interstitial C solute atom at the Σ27 asymmetric grain boundary of bcc Mo, (1 $\bar{4}$ 1)/($\bar{1}$1 $\bar{4}$ 5), 35.4° (ML-potential energy ranking 57 of 67 (1 = lowest energy), solute loading 0.79 atoms per nm²) was studied in r2SCAN + Landauer transport (remark: this method missed its lab check on pure metals' clean boundaries), where its excess specific resistance relative to the clean boundary equals 0.033 fΩ m², its RA equals 0.977 fΩ m², its average electron reflection coefficient, incident from the (1 $\bar{4}$ 1) grain equals 54.7 %, its average electron reflection coefficient, incident from the ($\bar{1}$1 $\bar{4}$ 5) grain equals 54.0 % and its G/A (Landauer) equals 0.5565 ×10¹⁵ S/m².
fcc Cu bicrystal with an asymmetric 52.2° Σ75 boundary (3 $\bar{4}$ 0)∥(2 $\bar{1}$1 10) and interstitial N at the boundary (ML-potential energy ranking 64 of 90 (1 = lowest energy), solute loading 1.04 atoms per nm²) was studied in LAK + Landauer transport (remark: the same calculation in r2SCAN missed its lab check on pure metals' clean boundaries), where its excess specific resistance relative to the clean boundary equals 0.148 fΩ m², its RA equals 0.350 fΩ m², its 1 − T̄ (T̄ = mean electron transmission probability) equals 29.0 % and its G/A (Landauer) equals 0.8284 ×10¹⁵ S/m².
Within LAK + Landauer transport, interstitial O at the asymmetric 22° grain boundary (10 -9 -1 7)/(5 -11 6 7) in hcp Ru (site ranked 11 of 136 from the most stable by a learned potential, 0.84 solute atoms per nm²) (remark: the same calculation in r2SCAN missed its lab check on pure metals' clean boundaries; the solute changed the boundary's structure) is found to have an excess specific resistance relative to the clean boundary of 0.012 fΩ m², a RA of 0.676 fΩ m², an average electron reflection coefficient, incident from the (10 $\bar{9}$ $\bar{1}$ 7) grain of 51.3 %, an average electron reflection coefficient, incident from the (5 $\bar{1}$1 6 7) grain of 52.4 % and a G/A (Landauer) of 0.7671 ×10¹⁵ S/m².
Within LAK + Landauer transport, the C interstitial at the asymmetric Σ75 (3 $\bar{4}$ 0)/(2 $\bar{1}$1 10) GB (θ = 52.2°) in CsCl-structured RuAl (ML-potential energy ranking 3 of 125 (1 = lowest energy), solute loading 0.75 atoms per nm²) (remark: the same calculation in r2SCAN missed its lab check on pure metals' clean boundaries) is found to have an excess specific resistance relative to the clean boundary of 0.109 fΩ m², a RA of 1.52 fΩ m², an average electron reflection coefficient, incident from the (3 $\bar{4}$ 0) grain of 67.3 %, an average electron reflection coefficient, incident from the (2 $\bar{1}$1 10) grain of 67.5 % and a G/A (Landauer) of 0.4425 ×10¹⁵ S/m².
B at the Σ3(111)[1$\bar{1}$0] coherent twin boundary in fcc Ir (interstitial impurity, 5.21 impurity atoms per nm²) was studied in PBEsol with spin–orbit coupling + Landauer transport (remark: the same calculation in r2SCAN missed its lab check on pure metals' clean boundaries; the solute hardly binds there; the solute's site lies off the boundary plane; may not be converged), where its excess specific resistance relative to the clean boundary equals 0.147 fΩ m², its RA equals 0.285 fΩ m², its 1 − T̄ (T̄ = mean electron transmission probability) equals 34.1 % and its G/A (Landauer) equals 1.198 ×10¹⁵ S/m².
Within LDA + Landauer transport, Σ3 (111)[1$\bar{1}$0] symmetric tilt grain boundary of CsCl-structured NiAl with substitutional Co on Al sites (1.76 solutes per nm² of boundary) (remark: the same calculation in r2SCAN missed its lab check on pure metals' clean boundaries; what a magnetic solute adds depends strongly on the functional; may not be converged) is found to have an excess specific resistance relative to the clean boundary of 0.362 fΩ m², a RA of 1.04 fΩ m², a 1 − T̄ (T̄ = mean electron transmission probability) of 53.0 % and a G/A (Landauer) of 0.5096 ×10¹⁵ S/m².
fcc Rh bicrystal with an asymmetric 52.2° Σ75 boundary (3 $\bar{4}$ 0)∥(2 $\bar{1}$1 10) and interstitial C at the boundary (ML-potential energy ranking 100 of 141 (1 = lowest energy), solute loading 0.92 atoms per nm²) was studied in PBEsol + Landauer transport (remark: the same calculation in r2SCAN missed its lab check on pure metals' clean boundaries; it moved off that site as it relaxed), where its excess specific resistance relative to the clean boundary equals 0.010 fΩ m², its RA equals 0.433 fΩ m², its average electron reflection coefficient, incident from the (3 $\bar{4}$ 0) grain equals 50.3 %, its average electron reflection coefficient, incident from the (2 $\bar{1}$1 10) grain equals 49.8 % and its G/A (Landauer) equals 1.156 ×10¹⁵ S/m².